Simulation summary

Formula & Space group & Case & Theory & Remark & Surface energy [J/m2] \\
\hline
ScCoH3(100) slab & Cmcm, No. 63 & 5.2 Å film & DFT (PBEsol) & - & 1.9 \\
PtAu4Ag(010) slab & Cmc21, No. 36 & 14.8 Å film & HSE06 hybrid DFT & doubtful: it includes the strain energy of another functional's geometry & 1.0 \\
TiCo2NiSi2 & P21/m & (010) surface, 7.3 Å film & LDA (VWN) & doubtful: it includes the strain energy of another functional's geometry & 2.7 \\
AgCuS(100) slab & Pnma, No. 62 & 11.9 Å film & DFT (PBEsol) & - & 0.7 \\
KVCl6(110) slab & F-43m, No. 216 & 6.8 Å film & r2SCAN+D3(BJ)-ATM & - & 0.1 \\
Zr3Pt2PdZn3(10-10) slab & P-62m, No. 189 & 6.2 Å film & HSE06 hybrid DFT & doubtful: it includes the strain energy of another functional's geometry & 2.1 \\
ordered W0.5Mo0.5Ge2(010) slab & Cmmm, No. 65 & 8.2 Å film & r2SCAN+SOC & - & 1.5 \\
HfPo & Fm-3m & (001) surface, 8.9 Å film & HSE06 hybrid DFT & doubtful: it includes the strain energy of another functional's geometry & 0.2 \\
NaC(010) slab & Immm, No. 71 & 10.8 Å film & r2SCAN+D3(BJ) & - & 0.7 \\
TaNb2 & I4/mmm & (001) surface, 19.7 Å film & r2SCAN+SOC & - & 2.4 \\
HfCuSiAs(100) slab & P4/nmm, No. 129 & 5.4 Å film & rMS-RPBEl & doubtful: it includes the strain energy of another functional's geometry & 1.8 \\
Ni4CuAl5(101) slab & P4/mmm, No. 123 & 8.5 Å film & HSE06 hybrid DFT & doubtful: it includes the strain energy of another functional's geometry & 2.3 \\
BaPtZn(11-20) slab & P63/mmc, No. 194 & 8.8 Å film & DFT (PBEsol) & - & 0.8 \\
Ti2NbB4(010) slab & Immm, No. 71 & 8.1 Å film & DFT (PBEsol) & - & 4.0 \\
Sc2AlSi2 & P4/mbm & (100) surface, 9.8 Å film & BLYP & doubtful: it includes the strain energy of another functional's geometry & 1.1 \\
W3RuIr2(101) slab & P4/mmm, No. 123 & 10.7 Å film & r2SCAN+SOC & doubtful: it includes the strain energy of another functional's geometry & 3.4 \\
ordered Hg0.4Zn0.6S(100) slab & Imm2, No. 44 & 7.8 Å film & r2SCAN+SOC & doubtful: it includes the strain energy of another functional's geometry & 0.4 \\
Pt3AuZn4(110) slab & P4/mmm, No. 123 & 4.0 Å film & WC & doubtful: it includes the strain energy of another functional's geometry & 2.0 \\
BaMgAg & I4/mmm & (100) surface, 7.1 Å film & N12 & - & 0.6 \\
Nb2MoGa2(101) slab & P4/mbm, No. 127 & 9.3 Å film & DFT (PBEsol) & - & 2.6 \\
Ca2LaZn3(110) slab & P4/mmm, No. 123 & 10.2 Å film & DFT (PBEsol) & - & 0.8 \\
Mn2Fe3Pd & C2/m & (010) surface, 5.3 Å film & DFT (PBEsol) & doubtful & 2.8 \\
SrPt2In3(110) slab & Cmcm, No. 63 & 6.7 Å film & SG4 & doubtful: it includes the strain energy of another functional's geometry & 0.8 \\
In3Al2P5 & C2 & (100) surface, 18.1 Å film & r2SCAN meta-GGA & - & 1.6 \\